crystal  symmetry  method  heat of formation [eV per atom]
ZnGa₈Al₂  C2/m  r²SCAN  0.1
ScSnTaO₆  P4₂nm  r²SCAN  -2.9
Hf₂TiRu  P4/mmm  r²SCAN  -0.4
RaPuCl₆  R3̄  r2SCAN+rVV10  -2.4
RbTl(SeO₄)₂  R3̄  r²SCAN  -1.0
Ca₃Pd₇Au₂  R3̄m  r²SCAN  -0.6
CsBrF₄ (cesium tetrafluoridobromate(III))  C2/c  r²SCAN  -1.7
KNa₃Al₄Ge₄O₁₆  P2₁  r²SCAN  -2.4